Calculated properties

Q: What does HSE06 hybrid DFT give for Hg at the Ag position (Hg_Ag) in AlAgSiSe4 (I-4, #82) (site fraction 1/5) (remark: doubtful: it includes the strain energy of another functional's geometry)?
A: The substitution energy is 1.49 eV.